## Ni2PdCoFe2, (100) film, roughly 11 angstroms thick, using the ordered phase's crystallographic axes, outermost nickel atoms replaced by gold
HSE06 results
electronic density of states near the Fermi level (within about 0.2 eV): 0.352 states/eV per atom
electron spin polarization in an energy window around E_F: -40.14 %
largest atomic spin magnetic moment: 3.350 μB